First-principles data

At the r2SCAN+U shifted to the HSE06 gap level, Sr2CrMoO6 (space group C2/m) shows a calculated excess of the optical onset over the energy gap of 1.55 eV, a direct absorption onset at α = 10 μm⁻¹ of 2.76 eV, a direct optical absorption coefficient α at λ = 589 nm of 0.41 per μm and an ideal solar cell efficiency η (thickness L = 0.5 μm, direct absorption) of 10.1 %. At the r²SCAN level, Sc3Pd2Ga7 (space group Cmmm) shows a real part of the dielectric function at 633 nm of -2.5 and an imaginary part of the dielectric constant at a wavelength of 633 nm of 21. According to r2SCAN+rVV10 shifted to the HSE06 gap, Pd(AsF6)2 (space group P-1) has a RI at 589 nm (5° from the c axis) of 1.53, a n(589 nm) at 10° from the a axis of 1.54 and a RI at 589 nm (vibration direction 22° from b) of 1.55. At the r2SCAN+rVV10 level, Ag4SnSe4 (space group Cmcm) shows a shortest Sn–Se bond length of 2.55 Å and a shortest Ag–Se bond length of 2.62 Å. According to r²SCAN, CsPtNpO6 (space group Imma) has a magnetization M of 0.01 μ_B/atom. According to r²SCAN, Ba2CuIn3 (space group Cm) has a free-carrier plasma frequency of 3.01 eV, an rms Fermi velocity ⟨v_F²⟩^(1/2) of 3.86 ×10⁵ m/s, a ρλ of 24.8 ×10⁻¹⁶ Ω m², a minimum plasma energy ħω_p of 2.81 eV, a max. plasma freq. of 3.24 eV and a ρλ product along the best axis of 22.1 ×10⁻¹⁶ Ω m². According to r²SCAN, RhPdPt4 (space group Fddd) has a Rh-projected spin moment magnitude from a calculation with spin-orbit coupling of 0.74 μB, a Pd-projected spin moment magnitude from a calculation with spin-orbit coupling of 0.22 μB, a Pt-projected spin moment magnitude from a calculation with spin-orbit coupling of 0.24 μB and a total spin mag. moment incl. SO coupling of 1.85 μB per formula unit. According to r2SCAN+rVV10, Rb7Th2P6Se21 (space group P-1) has an average Bader volume of Rb of 29.2 Å^3, an average Bader volume of Th of 22.0 Å^3, an average Bader volume of P of 14.7 Å^3 and an average Bader volume of Se of 36.0 Å^3. According to HSE, RbFePuS3 (space group P21/m) has a calculated bandgap of 1.35 eV. At the r2SCAN+U level, MgCrBO4 (space group Pnma) shows a dE_g/dP of 13.7 meV/GPa, a calculated dE_g/d ln V of -2.35 eV, a calculated direct-gap volume deformation potential aV of -2.35 eV, a fractional change in magnetic moment per fractional change in volume of 0.15 and a K of 172 GPa. At the r²SCAN level, Na2Cu2US4 (space group C2/m) shows a Cu 3d orbital occupancy per atom of 9.7, a DOS-weighted average of E − E_VBM over occupied Cu 3d states of -2.80 eV, a U 6d orbital occupancy per atom of 2.5, a U 5f orbital occupancy per atom of 2.9, a DOS-weighted average of E − E_VBM over occupied U 5f states of -1.08 eV and a S 3p orbital occupancy per atom of 4.8. At the r2SCAN+rVV10 shifted to the HSE06 gap level, UIBr2 (space group Cmcm) shows a calculated excess of the optical onset over the energy gap of 0.05 eV, a direct absorption onset at α = 10 μm⁻¹ of 2.19 eV and an ideal solar cell efficiency η (thickness L = 0.5 μm, direct absorption) of 27.4 %.